Q: What does HSE06 on r²SCAN+rVV10 geometries give for aluminum replacing hafnium paired with a vacancy of oxygen at the 180-degree domain wall on (110) in polar orthorhombic (Pca21) Hf0.5Zr0.5O2 (with the tetragonal pattern reversed and the polar layers in register, cations ordered in planes that alternate along c, charge +1, defect at (0, 0, 0) and (0.25, -0.25, 0.25) of the non-polar parent's cell, 3-fold O site, one defect per 74 Å² of wall, wall moving with oxygen crossing the cation plane) (remark: not checked against measurements; depends on the cell's width; an upper bound; uncorrected for its images' field, which can attract the wall)?
A: The easier-direction activation barrier for a domain-wall step across the defect is 0.173 eV, the domain-wall step barrier through the defect, harder direction is 0.852 eV, the overall DW propagation barrier across the defect site (easier direction) is 1.020 eV and the overall migration barrier of the domain wall past the defect in the harder direction is 1.020 eV.

Q: What does r²SCAN+rVV10 give for a vacancy of O at the 180° domain wall on (010) in polar orthorhombic (Pca21) HfO2 (with the tetragonal pattern reversed and the polar layers in register, which is locally Pbca, charge +2, defect at (0.25, 0.25, 0.25) of the non-polar parent's cell, 4-fold O site, one defect per 53 Å² of wall, wall moving with oxygen crossing the cation plane) (remark: not checked against measurements; uncorrected for its images' field, which can attract the wall)?
A: The easier-direction activation barrier for a domain-wall step across the defect is 1.305 eV, the domain-wall step barrier through the defect, harder direction is 1.331 eV, the overall DW propagation barrier across the defect site (easier direction) is 1.396 eV and the overall migration barrier of the domain wall past the defect in the harder direction is 1.396 eV.

Q: What does LDA on r²SCAN+rVV10 geometries give for Sr dopant on the Zr site at the 180° (010) domain wall in orthorhombic Pca2_1 ZrO2 (with the tetragonal pattern reversed and the polar layers in register, which is locally Pbca, charge -2, defect at (0, 0, 0) of the non-polar parent's cell, one defect per 54 Å² of wall, wall moving with oxygen crossing the cation plane) (remark: not checked against measurements; uncorrected for its images' field, which can attract the wall)?
A: The easier-direction activation barrier for a domain-wall step across the defect is 0.638 eV, the domain-wall step barrier through the defect, harder direction is 0.723 eV, the overall DW propagation barrier across the defect site (easier direction) is 0.795 eV and the overall migration barrier of the domain wall past the defect in the harder direction is 0.888 eV.

Task: estimate the HSE06 on r²SCAN+rVV10 geometries result for substitutional Zr on the Ga site at the 180° domain wall lying in the (10-10) plane of wurtzite GaN (the zigzag inversion boundary IDB*, charge +1, one defect per 99 Å² of wall, wall moving held flat) (remark: not checked against measurements; uncorrected for its images' field, which can attract the wall).
Answer: easier-direction activation barrier for a domain-wall step across the defect 2.973 eV, domain-wall step barrier through the defect, harder direction 2.977 eV, overall DW propagation barrier across the defect site (easier direction) 3.500 eV and overall migration barrier of the domain wall past the defect in the harder direction 3.543 eV